Calculated properties

gaseous TiCl(OH)2, name: chlorodihydroxotitanium
functional: ωB97M-V without VV10//ωB97X-D3(BJ)
remark: not checked against measurements
mean electronic polarisability at zero frequency: 8.57 Å³

gaseous BF2(OH2), name: aquadifluoroboron
functional: ωB97M-V without VV10//ωB97X-D3(BJ)
remark: not checked against measurements
mean electronic polarisability at zero frequency: 4.96 Å³

gaseous CoCl2(SMe2), name: dichloro(dimethyl sulfide)cobalt
functional: ωB97M-V without VV10//ωB97X-D3(BJ)
remark: not checked against measurements
mean electronic polarisability at zero frequency: 15.2 Å³

gaseous CoBr3, name: cobalt tribromide
functional: ωB97M-V without VV10//ωB97X-D3(BJ)
remark: not checked against measurements
mean electronic polarisability at zero frequency: 16.3 Å³

gaseous ZnHF, name: fluorohydridozinc
functional: ωB97M-V without VV10//ωB97X-D3(BJ)
remark: not checked against measurements
mean electronic polarisability at zero frequency: 3.66 Å³

gaseous RuO2H, name: hydridodioxoruthenium
functional: ωB97M-V without VV10//ωB97X-D3(BJ)
remark: not checked against measurements
mean electronic polarisability at zero frequency: 6.38 Å³

gaseous InMe(SiMe3), name: methyl(trimethylsilyl)indium
functional: ωB97M-V without VV10//ωB97X-D3(BJ)
remark: not checked against measurements
mean electronic polarisability at zero frequency: 20.2 Å³

gaseous TiMeCl, name: chloro(methyl)titanium
functional: ωB97M-V without VV10//ωB97X-D3(BJ)
remark: not checked against measurements
mean electronic polarisability at zero frequency: 11.3 Å³

gaseous PF2, name: phosphorus difluoride
functional: ωB97M-V without VV10//ωB97X-D3(BJ)
remark: not checked against measurements
mean electronic polarisability at zero frequency: 3.98 Å³

gaseous GeH3(SiMe3), name: (trimethylsilyl)germane
functional: ωB97M-V without VV10//ωB97X-D3(BJ)
remark: not checked against measurements
mean electronic polarisability at zero frequency: 15.1 Å³

gaseous NiPr, name: isopropylnitrene
functional: ωB97M-V without VV10//ωB97X-D3(BJ)
remark: not checked against measurements
mean electronic polarisability at zero frequency: 6.91 Å³

gaseous BMe2(OH), name: hydroxydimethylborane
functional: ωB97M-V without VV10//ωB97X-D3(BJ)
remark: not checked against measurements
mean electronic polarisability at zero frequency: 6.72 Å³

gaseous InCl(NMe2)2, name: chlorobis(dimethylamido)indium
functional: ωB97M-V without VV10//ωB97X-D3(BJ)
remark: not checked against measurements
mean electronic polarisability at zero frequency: 18.0 Å³

gaseous RuBr3, name: ruthenium tribromide
functional: ωB97M-V without VV10//ωB97X-D3(BJ)
remark: not checked against measurements
mean electronic polarisability at zero frequency: 16.8 Å³

gaseous Mo(allyl)3, name: tris(allyl)molybdenum
functional: ωB97M-V without VV10//ωB97X-D3(BJ)
remark: not checked against measurements
mean electronic polarisability at zero frequency: 22.0 Å³

gaseous GaF(OH)2, name: fluorodihydroxogallium
functional: ωB97M-V without VV10//ωB97X-D3(BJ)
remark: not checked against measurements
mean electronic polarisability at zero frequency: 5.09 Å³

gaseous SiMe3(NHtBu), name: (tert-butylamino)trimethylsilane
functional: ωB97M-V without VV10//ωB97X-D3(BJ)
remark: not checked against measurements
mean electronic polarisability at zero frequency: 18.1 Å³

gaseous Ge2, name: digermanium
functional: ωB97M-V without VV10//ωB97X-D3(BJ)
remark: not checked against measurements
mean electronic polarisability at zero frequency: 14.4 Å³

gaseous ZnCl(OH), name: chloro(hydroxo)zinc
functional: ωB97M-V without VV10//ωB97X-D3(BJ)
remark: not checked against measurements
mean electronic polarisability at zero frequency: 6.15 Å³

gaseous As(SiH3)2, name: bis(silyl)arsenic
functional: ωB97M-V without VV10//ωB97X-D3(BJ)
remark: not checked against measurements
mean electronic polarisability at zero frequency: 13.7 Å³

gaseous P(OH)2, name: dihydroxophosphorus
functional: ωB97M-V without VV10//ωB97X-D3(BJ)
remark: not checked against measurements
mean electronic polarisability at zero frequency: 5.48 Å³

gaseous IrO2(OH), name: hydroxodioxoiridium
functional: ωB97M-V without VV10//ωB97X-D3(BJ)
remark: not checked against measurements
mean electronic polarisability at zero frequency: 6.91 Å³

gaseous YCl2(NHMe), name: dichloro(methylamido)yttrium
functional: ωB97M-V without VV10//ωB97X-D3(BJ)
remark: not checked against measurements
mean electronic polarisability at zero frequency: 13.2 Å³

gaseous Sc(SH), name: (sulfanyl)scandium
functional: ωB97M-V without VV10//ωB97X-D3(BJ)
remark: not checked against measurements; a ground state's spin is unsure; spin-contaminated
mean electronic polarisability at zero frequency: 17.6 Å³

gaseous AlCl(NHtBu), name: (tert-butylamido)chloroaluminium
functional: ωB97M-V without VV10//ωB97X-D3(BJ)
remark: not checked against measurements
mean electronic polarisability at zero frequency: 15.9 Å³

gaseous IrHF, name: fluorohydridoiridium
functional: ωB97M-V without VV10//ωB97X-D3(BJ)
remark: not checked against measurements; a ground state's spin is unsure
mean electronic polarisability at zero frequency: 5.71 Å³

gaseous GeH2(NH3), name: amminedihydridogermanium
functional: ωB97M-V without VV10//ωB97X-D3(BJ)
remark: not checked against measurements
mean electronic polarisability at zero frequency: 8.21 Å³

gaseous SnH(NH2), name: amidohydridotin
functional: ωB97M-V without VV10//ωB97X-D3(BJ)
remark: not checked against measurements
mean electronic polarisability at zero frequency: 8.36 Å³

gaseous CH2SiH3, name: silylmethyl radical
functional: ωB97M-V without VV10//ωB97X-D3(BJ)
remark: not checked against measurements
mean electronic polarisability at zero frequency: 6.27 Å³

gaseous BBr3(py), name: tribromo(pyridine)boron
functional: ωB97M-V without VV10//ωB97X-D3(BJ)
remark: not checked against measurements
mean electronic polarisability at zero frequency: 21.3 Å³

gaseous GeCpCl3, name: trichloro(cyclopentadienyl)germane
functional: ωB97M-V without VV10//ωB97X-D3(BJ)
remark: not checked against measurements
mean electronic polarisability at zero frequency: 18.7 Å³

gaseous FeBr(CO), name: bromo(carbonyl)iron
functional: ωB97M-V without VV10//ωB97X-D3(BJ)
remark: not checked against measurements
mean electronic polarisability at zero frequency: 11.0 Å³